Calculated properties

## a-InGaZnO₄ obtained at a quenching rate of 3 K ps⁻¹, O atom (bonded to 2 In and 1 Ga; to 2 In, 1 Ga and 1 Zn without the defect; 2.96 Å from the defect) at interstitial H (charge -1; as H on metal; nearest metals Zn at 1.5 Å, Ga at 2.5 Å, Ga at 2.7 Å, In at 2.9 Å and Ga at 3.0 Å)
r2SCAN results
remark: such values missed their lab check; a learned potential made the glass; usually not the lowest form at this charge; includes a lasting rearrangement of the glass
quadrupole coupling C_Q of ¹⁷O: 4.77 MHz
field-gradient asymmetry η: 0.56